H-elimination step cyclo[CH2CH2CH2CH2CH2CH2]* → cyclo[CH2CH2CH2CH2CH2CH]* + H* on an Mo(111) slab / optB88-vdW//rev-vdW-DF2 (remark: the same calculation in rev-vdW-DF2 missed its lab check) / activation barrier from the adsorbed reactant: 0.64 eV / energy of the transition state relative to the gas-phase reactant: -0.05 eV
reaction Al(acac)(CH3)* → Al(CH3)* + acac* on Ru(10-15), acac: acetylacetonate / optB88-vdW//rev-vdW-DF2 (remark: the same calculation in rev-vdW-DF2 missed its lab check; the saddle is mainly another motion than the bond's breaking) / activation barrier from the adsorbed reactant: 0.97 eV